Relaxed structures from a DFT study of C2H4 adsorbed on fluorinated bixbyite Y2O3(111), with 3.1 bridging F per nm²

They can include metastable forms and reference structures, such as a clean host or a free molecule. Learned potentials proposed many of the starting structures, and made any amorphous part.

A slab (C2F12H4O66Y48), relaxed in r2SCAN+rVV10 with the first 43 atoms held:
132
Lattice="14.9658 0 0 -7.4829 12.9608 0 0 0 30" pbc="T T F"
F 4.047 0.017 5.001
F 12.923 3.493 5
F 5.474 9.456 5.006
F 0.049 6.609 5.212
F -1.782 9.61 5.212
F 1.732 9.696 5.212
O 3.622 6.319 5.573
O -3.82 6.661 5.574
O 0.197 12.935 5.573
O 10.936 0.109 5.799
O 9.258 3.16 5.781
O 2.113 3.43 5.799
O 5.593 3.358 5.781
O 7.597 6.435 5.781
O 9.4 9.412 5.8
Y -1.974 5.538 6.064
Y 3.67 8.479 6.064
Y -1.698 11.896 6.064
Y 3.773 2.04 6.223
Y 7.346 2.067 6.154
Y 11.31 2.242 6.223
Y 9.499 5.325 6.154
Y 5.602 5.561 6.154
Y 7.366 8.671 6.223
Y 0 8.637 6.348
Y 1.764 5.469 6.401
Y -3.626 8.694 6.401
Y 1.86 11.75 6.401
Y 0.272 2.369 6.498
Y -5.563 11.536 6.499
Y 5.291 12.004 6.497
O 1.866 0.789 6.745
O 13.347 1.215 6.743
O 7.237 10.947 6.746
O 5.519 0.789 7.097
O 11.52 4.381 7.097
O -0.263 4.499 7.071
O 5.409 7.783 7.095
O 3.713 10.479 7.072
O -3.451 10.934 7.072
O -1.658 7.551 7.281
O 1.77 7.746 7.28
O -0.112 10.617 7.281
O 7.582 2.321 8.297
O 5.703 5.232 8.297
O 9.169 5.408 8.299
O 11.042 1.95 8.459
O 3.651 2.42 8.459
O 7.757 8.586 8.46
O 2.038 5.144 8.614
O -4.038 8.62 8.617
O 2.005 12.148 8.617
O 0.25 2.14 8.719
O -5.749 11.668 8.721
O 5.495 12.1 8.721
Y 2.118 0.931 9.099
Y 13.097 1.362 9.098
Y 7.231 10.659 9.098
Y 5.637 1.334 9.187
Y 10.994 4.213 9.188
Y 5.824 7.411 9.185
Y 0.005 4.318 9.298
Y 7.485 4.32 9.346
Y -3.739 10.794 9.301
Y 3.728 10.796 9.31
Y 9.149 1.23 9.449
Y 3.975 4.419 9.45
Y 1.877 7.272 9.503
Y 9.329 7.308 9.455
Y -2.115 7.7 9.508
Y 0.25 10.945 9.509
O -0.247 6.486 9.876
O 1.976 9.494 9.879
O -1.736 9.925 9.881
O 4.031 0.01 9.998
O 12.942 3.48 9.996
O 5.476 9.463 9.997
O 7.214 0.066 10.166
O 11.311 6.217 10.173
O 3.936 6.676 10.162
O 5.793 3.223 10.372
O 9.28 3.405 10.372
O 7.381 6.333 10.373
O 13.192 0.877 11.331
O 1.651 1.093 11.333
O 7.606 10.982 11.33
O 9.566 0.861 11.534
O 0.278 4.141 11.525
O 3.445 4.244 11.54
O 9.444 7.851 11.544
O -4.023 10.648 11.529
O 3.735 11.113 11.548
O 1.639 7.404 11.816
O -1.848 7.838 11.846
O 0.24 10.672 11.827
Y -0.248 6.26 12.1
Y 2.163 9.573 12.134
Y -1.918 10.051 12.105
Y -1.756 3.163 12.202
Y 5.615 9.855 12.201
Y -3.86 12.896 12.206
Y 7.482 12.958 12.259
Y 3.657 6.384 12.388
Y -3.764 6.604 12.405
Y 0.122 12.934 12.396
Y 9.37 3.074 12.522
Y 5.462 3.311 12.521
Y 7.627 6.576 12.523
Y 11.301 0.156 12.554
Y 1.966 3.085 12.552
Y 9.179 9.713 12.552
O -2.093 5.208 12.809
O 4.029 8.522 12.809
O -1.918 12.173 12.818
O 7.369 2.201 12.882
O 9.387 5.284 12.887
O 5.706 5.478 12.885
O 3.81 1.962 13.062
O 11.362 2.317 13.058
O 7.281 8.681 13.06
F -0.052 2.031 13.402
F 5.747 11.895 13.403
F -5.694 11.988 13.401
F 1.993 5.176 13.609
F -3.999 8.649 13.604
F 1.993 12.182 13.65
H -0.325 8.826 14.601
C 0.595 9.369 14.812
H 0.532 10.449 14.872
H 1.801 7.641 14.996
C 1.736 8.723 15.038
H 2.649 9.252 15.289

A slab (C2F12H4O66Y48), relaxed in r2SCAN+rVV10 with the first 43 atoms held:
132
Lattice="14.9658 0 0 -7.4829 12.9608 0 0 0 30" pbc="T T F"
F 4.047 0.017 5.001
F 12.923 3.493 5
F 5.474 9.456 5.006
F 0.049 6.609 5.212
F -1.782 9.61 5.212
F 1.732 9.696 5.212
O 3.622 6.319 5.573
O -3.82 6.661 5.574
O 0.197 12.935 5.573
O 10.936 0.109 5.799
O 9.258 3.16 5.781
O 2.113 3.43 5.799
O 5.593 3.358 5.781
O 7.597 6.435 5.781
O 9.4 9.412 5.8
Y -1.974 5.538 6.064
Y 3.67 8.479 6.064
Y -1.698 11.896 6.064
Y 3.773 2.04 6.223
Y 7.346 2.067 6.154
Y 11.31 2.242 6.223
Y 9.499 5.325 6.154
Y 5.602 5.561 6.154
Y 7.366 8.671 6.223
Y 0 8.637 6.348
Y 1.764 5.469 6.401
Y -3.626 8.694 6.401
Y 1.86 11.75 6.401
Y 0.272 2.369 6.498
Y -5.563 11.536 6.499
Y 5.291 12.004 6.497
O 1.866 0.789 6.745
O 13.347 1.215 6.743
O 7.237 10.947 6.746
O 5.519 0.789 7.097
O 11.52 4.381 7.097
O -0.263 4.499 7.071
O 5.409 7.783 7.095
O 3.713 10.479 7.072
O -3.451 10.934 7.072
O -1.658 7.551 7.281
O 1.77 7.746 7.28
O -0.112 10.617 7.281
O 7.58 2.319 8.298
O 5.695 5.233 8.299
O 9.162 5.402 8.297
O 11.042 1.947 8.459
O 3.649 2.421 8.461
O 7.752 8.584 8.459
O 2.034 5.149 8.617
O -4.043 8.62 8.617
O 2.005 12.149 8.615
O 0.25 2.143 8.72
O -5.746 11.665 8.723
O 5.501 12.102 8.719
Y 2.117 0.929 9.099
Y 13.098 1.364 9.098
Y 7.235 10.657 9.098
Y 5.633 1.335 9.187
Y 10.989 4.21 9.186
Y 5.817 7.411 9.187
Y 0.002 4.321 9.3
Y 7.479 4.318 9.346
Y -3.733 10.788 9.31
Y 3.737 10.803 9.298
Y 9.323 7.305 9.448
Y 9.148 1.229 9.451
Y 3.97 4.421 9.455
Y 1.869 7.275 9.507
Y -2.124 7.701 9.508
Y 0.243 10.946 9.504
O -0.247 6.49 9.88
O 1.986 9.5 9.876
O -1.73 9.921 9.879
O 4.03 0.007 9.999
O 12.938 3.482 9.998
O 5.478 9.463 9.996
O 7.213 0.066 10.164
O 11.298 6.21 10.165
O 3.923 6.683 10.173
O 5.788 3.223 10.374
O 9.275 3.401 10.372
O 7.373 6.331 10.371
O 13.191 0.879 11.332
O 1.649 1.092 11.331
O 7.607 10.982 11.331
O 9.565 0.858 11.541
O 0.27 4.149 11.528
O 3.442 4.249 11.544
O 9.434 7.85 11.534
O -4.012 10.635 11.547
O 3.754 11.127 11.526
O 1.616 7.437 11.846
O -1.883 7.827 11.822
O 0.248 10.672 11.82
Y -0.265 6.269 12.104
Y 2.183 9.611 12.1
Y -1.894 10.041 12.134
Y -1.759 3.166 12.205
Y 5.619 9.855 12.203
Y -3.861 12.892 12.203
Y 7.483 12.958 12.259
Y 3.643 6.395 12.405
Y -3.783 6.595 12.394
Y 0.122 12.931 12.39
Y 9.364 3.07 12.521
Y 5.455 3.314 12.524
Y 7.616 6.573 12.521
Y 11.308 0.156 12.552
Y 1.962 3.088 12.552
Y 9.177 9.705 12.553
O -2.103 5.21 12.82
O 4.016 8.54 12.81
O -1.915 12.181 12.812
O 7.365 2.198 12.886
O 9.372 5.277 12.882
O 5.693 5.484 12.887
O 3.806 1.961 13.06
O 11.359 2.315 13.062
O 7.276 8.677 13.058
F -0.055 2.032 13.401
F 5.747 11.896 13.402
F -5.694 11.986 13.403
F 1.989 5.169 13.604
F -4.061 8.594 13.647
F 2.001 12.098 13.61
H 0.081 8.298 14.573
H -1.742 8.052 14.82
C -0.896 8.729 14.789
H -0.186 10.704 15.046
C -1.032 10.026 15.056
H -1.995 10.452 15.314

A slab (C2F12H4O66Y48), relaxed in r2SCAN+rVV10 with the first 43 atoms held:
132
Lattice="14.9658 0 0 -7.4829 12.9608 0 0 0 30" pbc="T T F"
F 4.047 0.017 5.001
F 12.923 3.493 5
F 5.474 9.456 5.006
F 0.049 6.609 5.212
F -1.782 9.61 5.212
F 1.732 9.696 5.212
O 3.622 6.319 5.573
O -3.82 6.661 5.574
O 0.197 12.935 5.573
O 10.936 0.109 5.799
O 9.258 3.16 5.781
O 2.113 3.43 5.799
O 5.593 3.358 5.781
O 7.597 6.435 5.781
O 9.4 9.412 5.8
Y -1.974 5.538 6.064
Y 3.67 8.479 6.064
Y -1.698 11.896 6.064
Y 3.773 2.04 6.223
Y 7.346 2.067 6.154
Y 11.31 2.242 6.223
Y 9.499 5.325 6.154
Y 5.602 5.561 6.154
Y 7.366 8.671 6.223
Y 0 8.637 6.348
Y 1.764 5.469 6.401
Y -3.626 8.694 6.401
Y 1.86 11.75 6.401
Y 0.272 2.369 6.498
Y -5.563 11.536 6.499
Y 5.291 12.004 6.497
O 1.866 0.789 6.745
O 13.347 1.215 6.743
O 7.237 10.947 6.746
O 5.519 0.789 7.097
O 11.52 4.381 7.097
O -0.263 4.499 7.071
O 5.409 7.783 7.095
O 3.713 10.479 7.072
O -3.451 10.934 7.072
O -1.658 7.551 7.281
O 1.77 7.746 7.28
O -0.112 10.617 7.281
O 7.582 2.321 8.297
O 5.703 5.233 8.297
O 9.169 5.408 8.299
O 11.042 1.95 8.459
O 3.651 2.421 8.46
O 7.757 8.586 8.46
O 2.038 5.145 8.614
O -4.039 8.62 8.617
O 2.005 12.149 8.617
O 0.25 2.14 8.719
O -5.749 11.668 8.721
O 5.495 12.1 8.721
Y 2.118 0.931 9.099
Y 13.097 1.362 9.098
Y 7.231 10.659 9.098
Y 5.636 1.335 9.186
Y 10.994 4.213 9.188
Y 5.824 7.411 9.186
Y 0.005 4.318 9.298
Y 7.485 4.32 9.346
Y -3.739 10.794 9.301
Y 3.728 10.796 9.31
Y 9.149 1.23 9.449
Y 3.975 4.42 9.451
Y 1.876 7.273 9.504
Y 9.329 7.308 9.455
Y -2.115 7.7 9.508
Y 0.25 10.945 9.508
O -0.246 6.486 9.877
O 1.976 9.495 9.879
O -1.737 9.925 9.88
O 4.031 0.011 9.998
O 12.942 3.481 9.996
O 5.476 9.463 9.998
O 7.213 0.067 10.165
O 11.311 6.217 10.173
O 3.935 6.677 10.163
O 5.792 3.224 10.372
O 9.28 3.405 10.372
O 7.381 6.333 10.374
O 13.192 0.877 11.331
O 1.651 1.093 11.333
O 7.607 10.982 11.33
O 9.566 0.861 11.534
O 0.278 4.141 11.525
O 3.445 4.244 11.541
O 9.444 7.851 11.544
O -4.022 10.648 11.529
O 3.736 11.114 11.547
O 1.637 7.407 11.819
O -1.849 7.838 11.846
O 0.239 10.673 11.823
Y -0.248 6.26 12.101
Y 2.162 9.577 12.134
Y -1.918 10.051 12.105
Y -1.756 3.162 12.202
Y 5.615 9.854 12.202
Y -3.859 12.896 12.206
Y 7.482 12.958 12.259
Y 3.656 6.386 12.389
Y -3.764 6.604 12.405
Y 0.122 12.934 12.395
Y 9.369 3.074 12.522
Y 5.461 3.312 12.522
Y 7.627 6.576 12.523
Y 11.301 0.156 12.554
Y 1.966 3.085 12.552
Y 9.178 9.713 12.552
O -2.094 5.208 12.81
O 4.028 8.524 12.811
O -1.917 12.172 12.82
O 7.369 2.201 12.882
O 9.387 5.284 12.887
O 5.705 5.479 12.885
O 3.81 1.962 13.062
O 11.362 2.317 13.059
O 7.281 8.681 13.06
F -0.052 2.031 13.402
F 5.747 11.895 13.403
F -5.694 11.988 13.401
F 1.992 5.176 13.608
F -3.999 8.649 13.604
F 1.993 12.174 13.646
H -0.338 8.758 14.594
C 0.533 9.379 14.796
H 0.384 10.452 14.828
H 1.873 7.76 15.04
C 1.721 8.834 15.05
H 2.583 9.444 15.296

A slab (C2F12H4O66Y48), relaxed in r2SCAN+rVV10 with the first 43 atoms held:
132
Lattice="14.9658 0 0 -7.4829 12.9608 0 0 0 30" pbc="T T F"
F 4.047 0.017 5.001
F 12.923 3.493 5
F 5.474 9.456 5.006
F 0.049 6.609 5.212
F -1.782 9.61 5.212
F 1.732 9.696 5.212
O 3.622 6.319 5.573
O -3.82 6.661 5.574
O 0.197 12.935 5.573
O 10.936 0.109 5.799
O 9.258 3.16 5.781
O 2.113 3.43 5.799
O 5.593 3.358 5.781
O 7.597 6.435 5.781
O 9.4 9.412 5.8
Y -1.974 5.538 6.064
Y 3.67 8.479 6.064
Y -1.698 11.896 6.064
Y 3.773 2.04 6.223
Y 7.346 2.067 6.154
Y 11.31 2.242 6.223
Y 9.499 5.325 6.154
Y 5.602 5.561 6.154
Y 7.366 8.671 6.223
Y 0 8.637 6.348
Y 1.764 5.469 6.401
Y -3.626 8.694 6.401
Y 1.86 11.75 6.401
Y 0.272 2.369 6.498
Y -5.563 11.536 6.499
Y 5.291 12.004 6.497
O 1.866 0.789 6.745
O 13.347 1.215 6.743
O 7.237 10.947 6.746
O 5.519 0.789 7.097
O 11.52 4.381 7.097
O -0.263 4.499 7.071
O 5.409 7.783 7.095
O 3.713 10.479 7.072
O -3.451 10.934 7.072
O -1.658 7.551 7.281
O 1.77 7.746 7.28
O -0.112 10.617 7.281
O 7.58 2.319 8.298
O 5.695 5.233 8.299
O 9.162 5.402 8.297
O 11.042 1.947 8.459
O 3.649 2.421 8.461
O 7.753 8.584 8.459
O 2.034 5.149 8.617
O -4.043 8.62 8.617
O 2.005 12.149 8.615
O 0.25 2.143 8.72
O -5.746 11.665 8.722
O 5.501 12.102 8.719
Y 2.117 0.929 9.098
Y 13.098 1.364 9.098
Y 7.235 10.657 9.099
Y 5.633 1.335 9.187
Y 10.989 4.21 9.186
Y 5.817 7.411 9.187
Y 0.002 4.321 9.3
Y 7.479 4.318 9.346
Y -3.733 10.787 9.311
Y 3.737 10.803 9.299
Y 9.323 7.305 9.449
Y 9.148 1.229 9.451
Y 3.97 4.422 9.455
Y 1.869 7.275 9.507
Y -2.123 7.701 9.509
Y 0.243 10.946 9.504
O -0.247 6.49 9.88
O 1.986 9.5 9.877
O -1.73 9.921 9.879
O 4.03 0.007 9.998
O 12.938 3.481 9.997
O 5.478 9.463 9.996
O 7.213 0.066 10.164
O 11.299 6.21 10.165
O 3.923 6.684 10.173
O 5.788 3.223 10.374
O 9.275 3.401 10.372
O 7.373 6.331 10.371
O 13.191 0.879 11.332
O 1.649 1.092 11.33
O 7.607 10.982 11.331
O 9.565 0.858 11.541
O 0.27 4.149 11.528
O 3.441 4.249 11.544
O 9.435 7.851 11.534
O -4.012 10.635 11.548
O 3.754 11.127 11.526
O 1.617 7.437 11.845
O -1.882 7.828 11.825
O 0.248 10.673 11.819
Y -0.265 6.269 12.104
Y 2.182 9.611 12.101
Y -1.893 10.042 12.135
Y -1.759 3.166 12.205
Y 5.619 9.855 12.203
Y -3.862 12.892 12.202
Y 7.483 12.958 12.259
Y 3.643 6.395 12.404
Y -3.783 6.595 12.395
Y 0.122 12.931 12.389
Y 9.364 3.07 12.522
Y 5.455 3.314 12.524
Y 7.616 6.574 12.521
Y 11.308 0.156 12.552
Y 1.962 3.088 12.552
Y 9.177 9.705 12.554
O -2.103 5.21 12.819
O 4.016 8.54 12.81
O -1.916 12.184 12.81
O 7.365 2.198 12.885
O 9.372 5.277 12.882
O 5.693 5.484 12.887
O 3.805 1.961 13.06
O 11.359 2.315 13.062
O 7.276 8.677 13.059
F -0.055 2.032 13.401
F 5.747 11.896 13.402
F -5.694 11.986 13.403
F 1.987 5.17 13.603
F -4.063 8.594 13.648
F 2.001 12.097 13.61
H 0.027 8.274 14.605
C -0.927 8.758 14.809
H -1.807 8.126 14.852
C -0.996 10.066 15.048
H -0.117 10.7 15.025
H -1.936 10.548 15.294
